Simulation summary

* HfZr2AlC4 (space group Pmmm), neutral Al-on-Hf antisite, 32-atom cell, from the pure elements: PBEsol formation energy 3.87 eV
* cubic Ag2LaMg (space group #225): revPBE density of states within about 0.2 eV of the Fermi level 0.893 states/eV per atom, mean Fermi velocity 4.113 10⁵ m/s
* monoclinic CrLiO2 (space group #12), N atom occupying an O lattice site (N_O), 1 out of 16: r2SCAN net spin moment of the cell 1 μB, largest spin moment on one atom 2.393 μB
* orthorhombic AgInSn (space group #38): PBE (remark: doubtful) density of states within about 0.2 eV of the Fermi level 0.350 states/eV per atom
* rhombohedral BiSbSeTe2 (space group #160), nanosheet, N = 3 layers: LDA (remark: doubtful) ionization energy 4.87 eV
* tetragonal NiRuSi4(101) slab (space group #123), 6.4 Å thick: PET-OMat-S (machine-learned potential) surface energy 1.12 J/m²
* tetragonal HfSeSi(100) slab (space group #129), 3.6 Å thick: r2SCAN (remark: doubtful: it includes the strain energy of another functional's geometry) surface energy 1.33 J/m²
* monoclinic Al5Ga3N8 (space group #8), Zn atom occupying a Ga lattice site (Zn_Ga) (site 1 of 3), 1 out of 6: LDA calculated widest gap near the Fermi level 3.240 eV, calculated gap between filled and empty levels 0.000 eV
* In2AlN3 (space group P3m1), Ga substituting for Al (site 2 of 2), 1 in 6: r2SCAN calculated widest gap near the Fermi level 0.522 eV, calculated gap between filled and empty levels 0.522 eV
* trigonal CdSe3Te3Zn5 (space group #156): PBEsol lattice constant a 4.170 Å, lattice constant c 20.73 Å
* monoclinic MoS4Ta (space group #6): LDA calculated band gap 0.00 eV
* trigonal Hf3Se8Sn (space group #164), nanosheet, N = 2 layers: r2SCAN+rVV10 density of states within about 0.2 eV of the Fermi level 0.077 states/eV per atom